In2TeSe (I41/amd) was studied in r2SCAN+rVV10, where its wavelength at the reflectance minimum equals 660 nm and its reflectance at the dip equals 13 %.
Pt2Zr2Sc (P4/mbm) was studied in r2SCAN meta-GGA, where its formation enthalpy equals -0.99 eV/atom.
Within r2SCAN meta-GGA, Cd2Yb (P63/mmc) is found to have a bulk modulus B_0 of 52 GPa.
Within r2SCAN+rVV10 shifted to the HSE06 gap, Ba6Rh2AsBr3 (C2/m) is found to have a n_∞ of 2.89, an ε_∞ of 8.37, a n(589 nm) of 3.31, a long-wavelength birefringence of 0.168, a 589 nm birefringence of 0.206 and an E_onset (direct absorption, α = 1/μm) of 1.49 eV.
Mo2Mn4Zn3C3 (C2/c) was studied in r2SCAN meta-GGA, where its nearest-neighbour Mn–C distance equals 2.00 angstrom, its nearest-neighbour Mo–C distance equals 2.05 angstrom and its nearest-neighbour Mn–Zn distance equals 2.63 angstrom.
ordered Mg0.5Zn0.5Ga7 (Cmmm) was studied in r2SCAN meta-GGA, where its imaginary dielectric function ε_2 (interband only) at 0.5 eV equals 264, its imaginary dielectric function ε_2 (interband only) at 0.75 eV equals 138, its imaginary dielectric function ε_2 (interband only) at 1 eV equals 108, its imaginary dielectric function ε_2 (interband only) at 1.25 eV equals 72, its imaginary dielectric function ε_2 (interband only) at 1.5 eV equals 41 and its imaginary dielectric function ε_2 (interband only) at 2 eV equals 17.
Within r2SCAN meta-GGA, AuNiGe2 (P-3m1) is found to have a mean Bader basin volume V_Bader of Ni of 11.8 Å3, a mean Bader basin volume V_Bader of Au of 21.4 Å3 and a mean Bader basin volume V_Bader of Ge of 15.8 Å3.
Within r2SCAN+rVV10, Pb4TeBr6 (Cm) is found to have a volume per atom of 31.2 Å3/atom.
YMnAl2 (Cmcm) was studied in r2SCAN meta-GGA, where its Re(ε) at 633 nm equals -1.4 and its imaginary dielectric function ε_2(633 nm) equals 23.
Within r2SCAN meta-GGA, IrWTi4 (P-3m1) is found to have a volume per atom of 15.7 Å3/atom.
InMnPd2 (Pmmm) was studied in r2SCAN meta-GGA, where its maximum sphere-projected spin moment equals 4.19 Bohr magnetons. In the lab, InMnPd2 (phase not stated) shows an ordered moment of 4.3 μB (for Mn, disordered, neutron diffraction).
Zn2Rh2Mg (C2/m) was studied in r2SCAN meta-GGA, where its formation enthalpy equals -0.37 eV/atom.
Zn2Ni3Mg (P4/mmm) was studied in r2SCAN meta-GGA, where its Zn NQCC (absolute value) equals 2.74 MHz and its highest Zn NQR frequency equals 0.822 MHz.
TlAgMnBr5 (C2/c) was studied in r2SCAN+U+rVV10, where its nearest-neighbour Mn–Br distance equals 2.58 angstrom, its nearest-neighbour Ag–Br distance equals 2.61 angstrom and its nearest-neighbour Tl–Br distance equals 3.30 angstrom.
Ga5Ir6Sc (Immm) was studied in r2SCAN meta-GGA, where its number of electrons in occupied 4p states per Ga atom equals 2.2 and its occupied Ga 4p band center relative to the Fermi level equals -5.45 eV.
Within r2SCAN meta-GGA, SrLa2WO7 (P21/c) is found to have a volume per atom of 14.2 Å3/atom.
Within r2SCAN meta-GGA, Ir2VTi (Cmcm) is found to have an average Ti Bader charge of 1.58 e, an average V Bader charge of 1.11 e and an average Ir Bader charge of -1.35 e.
Ga3IrBa4 (Pmm2) was studied in r2SCAN meta-GGA, where its mean Bader basin volume V_Bader of Ba equals 32.6 Å3, its mean Bader basin volume V_Bader of Ir equals 37.7 Å3 and its mean Bader basin volume V_Bader of Ga equals 33.1 Å3.
LaAgLi2Cl6 (R3) was studied in r2SCAN meta-GGA, where its hole effective mass m_h* in the (001) plane equals 7.2 m_e and its hole effective mass along the c axis equals 3.6 m_e.
Ag12Ca (I4/mmm) was studied in r2SCAN meta-GGA, where its CIE 1976 lightness equals 95, its CIELAB red-green coordinate a* equals -1, its CIELAB yellow-blue coordinate b* equals 5 and its CIELAB chroma equals 5.
Within r2SCAN meta-GGA, Ca3Sn2S7 (Pbam) is found to have a formation enthalpy of -1.40 eV/atom.
Within r2SCAN meta-GGA, Nb6TaTi (Amm2) is found to have a Ta NQCC (absolute value) of 83.6 MHz and a highest Ta NQR frequency of 17.9 MHz.
Within r2SCAN meta-GGA, Pt9La2Ba (R-3m) is found to have a calculated bandgap of 0.00 eV.
Within r2SCAN meta-GGA, PdMg3Sc4 (P4/mmm) is found to have a single-crystal elastic constant C11 of 95.0 GPa, a single-crystal elastic constant C12 of 46.5 GPa, a single-crystal elastic constant C13 of 52.6 GPa, a single-crystal elastic constant C33 of 60.2 GPa, a single-crystal elastic constant C44 of 47.2 GPa and a single-crystal elastic constant C66 of 44.1 GPa.